| Crystal | Case | Theory | Remark | Harmonic wavenumber [cm⁻¹] |
|---|---|---|---|---|
| α-cristobalite SiO₂(101) with a single-silanol density of 4.9 nm⁻² | band of the bend of OH bonded to C and Hf (the lower in wavenumber of 2 such; one mode per cell) at the reacting site after the step O-HfCl3* + glycol → O-HfCl2(OCH2CH2OH)* + HCl (earlier: HfCl4 binds at O-H and loses Cl as HCl), lateral cell size 1.6 nm² | r²SCAN+rVV10 | such values missed their lab check in r2SCAN+rVV10; the product may have lower forms; less sure, as it couples to atoms that were held | 442 |